Neutral V_S in orthorhombic BiSmS₃ (Pnma, no. 62) (S-rich conditions) was studied in r2SCAN+rVV10, where its formation energy equals 2.68 eV.
Nᵢ in tetragonal BeAg₂SiS₄ (I4̄, no. 82) was studied in the study of a defect (r2SCAN, against HSE06's band edges), where its defect's formation energy in mid-gap, under the growth that favours it equals 3.15 eV and its interstitial's formation energy in mid-gap, from its element equals 2.12 eV.
The (10-11) surface of SmRh3Si2 (P6/mmm) was studied in r2SCAN, where its surface energy equals 1.89 J/m².
the orthorhombic GaKSb₄ (101) surface (Pnma, no. 62) was studied in r2SCAN, where its adsorption energy of whole CH4 in r2SCAN equals -0.15 eV.
orthorhombic Al₃Pd₅ (Pbam, no. 55) was studied in r2SCAN, where its calculated band gap equals 0.00 eV.
Gd2ZrO5 (C2/c) was studied in HSE06, where its calculated band gap equals 4.72 eV.
Within r2SCAN+rVV10, orthorhombic Cu₃LaGe (Cmcm, no. 63) is found to have a formation energy of -0.35 eV per atom.
orthorhombic FeYB₄ (Pbam, no. 55) was studied in r2SCAN (remark: the magnetic order is undecided), where its net magnetic moment equals 0.00 μB per atom.
Within r2SCAN+rVV10, the (201) surface of MnSnI4 (C2/m) (remark: perhaps lowered by a distortion) is found to have a surface energy of 0.18 J/m².
Within r2SCAN+rVV10, the rhombohedral TaLiTeO₆ (21̄1̄6) surface (R3, no. 146) (remark: may be polar) is found to have a surface energy of 1.63 J/m².
The (102) surface of Al2GeTe (I-42d) was studied in r2SCAN+rVV10, where its surface energy equals 0.83 J/m².
Mgᵢ in rhombohedral AlSiTe (R3̄m, no. 166) was studied in r2SCAN+rVV10, against HSE06's band edges, where its defect's donor level, below the conduction-band bottom equals 0.18 eV and its defect's deepest level, from the nearer band edge equals 0.69 eV.